DFT results

Ba$_3$Se$_4$I$_2$ [C2/c] was studied in r²SCAN+rVV10, where its mean atomic volume equals 36 Å³ per atom.
Within r²SCAN+rVV10, SnHf$_3$CsSb$_4$ [P6/mmm] is found to have a crystallographic density D$_x$ of 7.76 g/cm^3, a formation energy with respect to competing phases of 192 meV per atom, a cohesive energy (E$_{coh}$) of 4.34 eV atom⁻¹ and a D(E$_F$) of 0.59 per eV per atom.
⅔ CH3 + ⅓ I on Si(111) was studied in DFT (PBEsol), where its energy of grafting equals -0.0232 eV per site.
A (1 0 0)-oriented surface of ThP$_2$ [P2$_1$/m] was studied in r²SCAN+rVV10, where its γ$_{surf}$ equals 1.1 J/m2.
Within DFT (r2SCAN), Ba$_2$Na$_4$K$_6$O$_7$ [P$\bar{3}$m1] is found to have a net spin moment of 0.0 Bohr magnetons per atom.
Within DFT (r2SCAN), AlLiAs$_2$O$_7$ [C2] is found to have a formation energy from the elements of -2.0 eV atom⁻¹.
spinel CdLu$_2$Se$_4$ was studied in r²SCAN+rVV10, where its formation energy from the elements equals -1.7 eV atom⁻¹.
a crystal of Ga$_2$O$_3$ with magnesium doping of 10^15.6 per cm³, thermally annealed at 700 °C following 1000 °C growth at anion share 1 under hydrogen at 10^0 bar was studied in r²SCAN (remark: hydrogen from H2 or its compound with the anion, whichever gives it the lower chemical potential), where its acceptor level E$_A$ equals 0.385 eV.
Zr$_2$PTe$_2$ [R$\bar{3}$m] was studied in vdW-DF3-opt2, where its formation energy from the elements equals -1.2 eV atom⁻¹.
Within RPBE, a (0 1 0)-oriented surface of Al$_2$PdY [Cmcm] (remark: on (010), nearest to Al) is found to have a RPBE activation energy for N$_2$* dissociation of 0.44 eV and a RPBE dissociative adsorption energy of N$_2$ (adjacent fragments) of -1.96 eV.
Within DD-r²SCANH with spin-orbit coupling, Cs$_4$Mo$_3$O$_{12}$H$_2$ [P1] is found to have a DD-r²SCANH direct–fundamental gap difference E$_g$,dir − E$_g$ of 0.07 eV.
Within r²SCAN+rVV10, Ga$_2$Au$_3$CsSb$_2$ [P$\bar{4}$m2] is found to have a mean atomic volume of 27 Å³ per atom.